Calculated properties

r2SCAN run on delafossite LuAgO2(01-15) surface finished: γ_surf = 1.08 J m⁻²
r2SCAN run on CaAcIn in P63/mmc, (11-20) surface finished: γ_surf = 0.80 J m⁻²
r2SCAN run on TiNbGa(10-12) surface in P63/mmc finished: γ_surf = 2.27 J m⁻²
r2SCAN run on NaSrHfNbO6 in F-43m, (211) surface finished: γ_surf = 1.38 J m⁻²
r2SCAN run on Nb4AlSb2(1 1 0) surface in I4/mcm finished: γ_surf = 1.29 J m⁻²
r2SCAN run on hcp Hf(20-21) surface in P63/mmc finished: γ_surf = 2.05 J m⁻²
r2SCAN run on AgAuSe(0 1 1) surface in C2/m finished: γ_surf = 0.30 J m⁻²
r2SCAN run on Na3Ca2SbS6(1 3 1) surface in C2/m finished: γ_surf = 0.37 J m⁻²
r2SCAN run on Ba2MgAsP(0 1 1) surface in Cmc21 finished: γ_surf = 0.60 J m⁻²
r2SCAN+rVV10 run on MnZrI6(2-1-14) surface in P-31c finished: γ_surf = 0.21 J m⁻²
r2SCAN+rVV10 run on Pb3Ge(1 1 2) surface in P-4m2 finished: γ_surf = 0.43 J m⁻²
r2SCAN run on Mn3Co8Si5(1 1 0) surface in Pm-3m finished: γ_surf = 2.22 J m⁻²
r2SCAN run on Mn2Fe3(3 1 1) surface in C2/c finished: γ_surf = 1.81 J m⁻²
r2SCAN run on MnRh4(2 3 1) surface in I4/m finished: γ_surf = 2.31 J m⁻²
r2SCAN run on Ag8Mg16Ga7SbTe32(1 0 1) surface in I-42m finished: γ_surf = 0.39 J m⁻²
r2SCAN run on Ti3SiN2(20-21) surface in P63/mmc finished: γ_surf = 1.81 J m⁻²
r2SCAN+rVV10 run on ordered CdGeSb0.5As1.5(3 1 -1) surface in C2 finished: γ_surf = 0.68 J m⁻²
r2SCAN run on PrAsTe(2 1 0) surface in Pnma finished: γ_surf = 0.71 J m⁻²
PBEsol run on Y16PdAl15O48 in P-1, (102) surface finished: γ_surf = 1.55 J m⁻²
r2SCAN run on MgHf2Pt2(2 1 1) surface in P4/mbm finished: γ_surf = 1.64 J m⁻²
r2SCAN run on ordered GaAs0.75P0.25(3 1 0) surface in P-43m finished: γ_surf = 0.93 J m⁻²
r2SCAN run on Gd2Pd2Cd(2 0 1) surface in P4/mbm finished: γ_surf = 1.05 J m⁻²
r2SCAN+rVV10 run on CuHgTe2(0 0 1) surface in I-42d finished: γ_surf = 0.47 J m⁻²
r2SCAN run on TiRhSi in Pnma, (112) surface finished: γ_surf = 2.12 J m⁻²